We ran PBEsol on hcp Ag(11-20) surface (t$_{film}$ = 5.7 Å) and found that its density of states within about 0.2 eV of the Fermi energy is 0.380 states/eV per atom.
We ran r2SCAN on SbTe$_{2}$I (Pmma) and found that its density of states within about 0.2 eV of the Fermi energy is 0.284 states/eV per atom.
When an isolated sheet of TiS$_{2}$ (P-3m1) (1 ML) is calculated with LDA, the density of states within about 0.2 eV of the Fermi energy is 0.182 states/eV per atom.
We ran PW91 on C49 HfSi2 (Cmcm) and found that its density of states within about 0.2 eV of the Fermi energy is 0.243 states/eV per atom.
When the (11-20) surface of NiAgAl2 (R-3m) (7.0 Å film) is calculated with r2SCAN+rVV10, the density of states within about 0.2 eV of the Fermi energy is 0.580 states/eV per atom.
We ran PBEsol on Mo$_{2}$Ti$_{2}$CN(100) surface (I-4m2) (t$_{film}$ = 6.3 Å) and found that its density of states within about 0.2 eV of the Fermi energy is 0.806 states/eV per atom.
We ran PBE on ReW$_{4}$(0001) surface (R-3m) (t$_{film}$ = 9.1 Å) and found that its density of states within about 0.2 eV of the Fermi energy is 0.605 states/eV per atom.
We ran PBE+D3(BJ) on MoReSe4 (Cm) and found that its density of states within about 0.2 eV of the Fermi energy is 0.409 states/eV per atom.
When Al$_{6}$Cu$_{2}$AgCo(11-20) surface (P3m1) (t$_{film}$ = 6.2 Å) is calculated with PBEsol (remark: doubtful), the density of states within about 0.2 eV of the Fermi energy is 0.395 states/eV per atom.
When Pb$_{4}$AuRh(100) surface (I422) (t$_{film}$ = 7.0 Å) is calculated with PBEsol, the density of states within about 0.2 eV of the Fermi energy is 0.523 states/eV per atom.
We ran PBE on Cu$_{4}$Pt(001) surface (Immm) (t$_{film}$ = 19.7 Å) and found that its density of states within about 0.2 eV of the Fermi energy is 0.394 states/eV per atom.
We ran optB88-vdW on RuAl$_{2}$(110) surface (Fm-3m) (t$_{film}$ = 6.1 Å) and found that its density of states within about 0.2 eV of the Fermi energy is 0.442 states/eV per atom.
We ran r2SCAN+rVV10 on a sheet of CuSn3O4 (Pmm2) (3 layers) and found that its density of states within about 0.2 eV of the Fermi energy is 0.189 states/eV per atom.
When Al$_{6}$Ni$_{5}$Pd(001) surface (C2/m) (t$_{film}$ = 6.1 Å) is calculated with PBEsol, the density of states within about 0.2 eV of the Fermi energy is 0.567 states/eV per atom.
When the (111) surface of Pt (Fm-3m) (6.9 Å film) is calculated with PBE, the density of states within about 0.2 eV of the Fermi energy is 2.250 states/eV per atom.
When AgInCuSn (Pmn21) is calculated with PBEsol+D3(BJ), the density of states within about 0.2 eV of the Fermi energy is 0.356 states/eV per atom.